Computed values

crystal	space group	system	theory	result
Sc8Cu16Y7BTe32	#8	-	HSEsol	E_f -0.94 eV per atom
BiInO3 (bismuth indate)	#148	-	hybrid DFT (HSE06)	theoretical minimum direct energy gap 2.64 eV
Ba24Sb7B8O24Cl	#8	-	HSEsol	theoretical electronic band gap Eg with SOC included 0.64 eV; D_calc 5.00 g/cm^3; energy relative to competing phases 27 meV/atom
H2TeO4	P21/c	scheme: MBD, parts: layers	HSE06 without dispersion (on r²SCAN+rVV10's structures)	HSE06 exfoliation energy without dispersion correction -0.4 meV/Å^2
IrSbS	#29	-	hybrid DFT (HSE06)	theoretical bandgap 1.82 eV
Pt2NiSi6(051) surface	#71	NM calculation	DFT (r2SCAN)	work function 4.75 eV
Nb3P2N2	#187	-	DFT (r2SCAN)	theoretical bandgap 0.00 eV
Al2CuPN4	#121	-	an optimally tuned hybrid (PBE-based)	tuned short-range exact-exchange mixing parameter 24.6 %; spread of the Wannier function used for tuning 3.29 Å²
Be2AsBr	#122	Ge substituting for As	the study of a defect (r²SCAN+rVV10, against HSE06's band edges, with one trapped carrier's self-interaction removed)	ΔEf of the defect at midgap under optimal growth conditions for its formation 2.33 eV
CoZn2Al4	Cmcm	-	DFT (r2SCAN)	average volume per atom 14.2 Å³/atom
Zn15GeS16	#217	-	DFT (r2SCAN)	theoretical bandgap 1.70 eV
CdAg2GeO4	#121	-	DFT (r2SCAN)	average volume per atom 15.0 Å³/atom